Calculated properties

formula & symmetry & functional & net magnetic moment [μB/atom] \\
\hline
La$_2$Ni$_{15}$In$_2$ & R$\bar{3}$m & r2SCAN & 0.32 \\
TaMnRh$_2$ & I4/mmm & r2SCAN & 0.00 \\
Na$_2$ZnRh$_2$O$_6$ & C2/m & r2SCAN & 0.18 \\
RbV$_5$Se$_8$ & C2/m & r2SCAN & 0.71 \\
CoNi9Rh2 & P4/mmm & r2SCAN & 0.92 \\
Cs$_2$CuI$_3$Br & Immm & r²SCAN+rVV10 & 0.07 \\
MnSn$_2$I$_6$ & P$\bar{3}$1m & r²SCAN+U+rVV10 & 0.00 \\
Cr$_3$Rh$_2$N & P4$_1$32 & r2SCAN & 0.00 \\
Cu$_2$NiSe$_4$ & P$\bar{1}$ & r2SCAN & 0.08 \\
NaPbCu2Cl6 & P1 & r²SCAN+U+rVV10 & 0.10 \\
C$_2$H$_{10}$Cl$_4$CuN$_2$ & P2$_1$/c & r²SCAN+rVV10 & 0.00 \\
TiCoIr2 & P4/mmm & r2SCAN & 0.00 \\